DFT results

| crystal | system | method | remark | result |
|---|---|---|---|---|
| amorphous SiO₂ slab bearing 4.1 OH per square nanometer of surface | band of the symmetric C-H stretch of CH3 bonded to C (one mode per cell) at the reacting site before the step O-H* + O-Ru(EtCp)* → (O)2Ru* + EtCpH (earlier: Ru(EtCp)(dmpd) binds at O-H and loses dmpd as Hdmpd; dmpd = 2,4-dimethylpentadienyl), slab model with a cell area of 1.5 nm² | rev-vdW-DF2 | not checked against measurements; one small patch, and a learned potential made the glass | IR intensity per cell with the field normal to the surface 6.3 km/mol |
| Ru(0001) (clean) | band of the C-C stretch of CH3 bonded to C (one mode per cell) at the reacting site before the step Et* + H* → C2H6 (earlier: C2H6 dissociates at a bond to H), slab model with a cell area of 1.0 nm² | rev-vdW-DF2 | not checked against measurements | IR intensity per cell with the field normal to the surface 0.6 km/mol |
| otherwise hydrogen-terminated Si(110) surface | band of the antisymmetric deformation of CH3 bonded to Si (2 modes per cell) at the reacting site after the step SiH3CH3(g) → SiH2CH3* + H* (at two bonded surface atoms (bare Si and bare Si)), slab model with a cell area of 1.3 nm² | r2SCAN+rVV10 | not checked against measurements; the product may have lower forms | IR intensity per cell with the field normal to the surface 0.9 km/mol |
| (0001) surface of β-Si₃N₄ bearing 6.0 NH₂ and 6.0 NH per square nanometer | band of the C-H stretch of CH3 bonded to N (one mode per cell) at the reacting site after the step N-Hf(NH2)(NEtMe)2* + NH3 → N-Hf(NH2)2(NEtMe)* + HNEtMe (earlier: Hf(NEtMe)4 binds at N-H and loses NEtMe as HNEtMe, then NH3 replaces the grafted group's NEtMe with NH2, releasing HNEtMe), slab model with a cell area of 1.5 nm² | PBEsol | not checked against measurements; the product may have lower forms; rough, from few k-points | IR intensity per cell summed over both in-plane directions 2.5 km/mol |
| bare Ir(111) | band of the C-C stretch of CH3 bonded to C (2 modes per cell) at the reacting site before the step ZnEt* → Zn* + Et* (earlier: ZnEt2 dissociates at its bond to Et), 1.0 nm² cell | rev-vdW-DF2 | not checked against measurements | IR intensity per cell with the field normal to the surface 7.1 km/mol |
| amorphous InGaZnO₄ slab bearing 6.9 OH per square nanometer of surface | band of the Si-H stretch of SiH2 bonded to N and O (the lower in wavenumber of 2 such; one mode per cell) at the reacting site before the step O-H* + O-SiH2(NHtBu)* → (O)2SiH2* + tBuNH2 (earlier: SiH2(NHtBu)2 binds at O-H and loses NHtBu as tBuNH2), slab model with a cell area of 1.2 nm² | rev-vdW-DF2 | not checked against measurements; one small patch, and a learned potential made the glass | IR intensity per cell with the field normal to the surface 26 km/mol |
| hydroxyl-covered (0001) face of alpha-Al₂O₃ with 15.3 bridged OH groups/nm² | band of the O-H stretch of OH bonded to two Al (the lower in wavenumber of 2 such; one mode per cell) at the reacting site before the step O-H* + Ru(EtCp)2 → O-Ru(EtCp)* + EtCpH, slab model with a cell area of 1.4 nm² | r2SCAN+rVV10 | not checked against measurements | IR intensity per cell with the field normal to the surface 7.3 km/mol |